Simulation summary

crystal	symmetry	method	result
RbMgPuBr6	P-31c	r²SCAN+rVV10	shortest Mg–Br distance 2.68 angstrom; shortest Pu–Br distance 2.88 angstrom; shortest Rb–Br distance 3.36 angstrom
C30H24CdN4O8	P-1	r²SCAN+rVV10	shortest Cd–O distance 2.29 angstrom
monoclinic Ga2S3	Cc	r2SCAN	shortest Ga–S distance 2.20 angstrom
MgPt6Sb	P4/mmm	r2SCAN	shortest Mg–Pt distance 2.78 angstrom; NN Pt–Pt separation 2.78 angstrom; shortest Pt–Sb distance 2.81 angstrom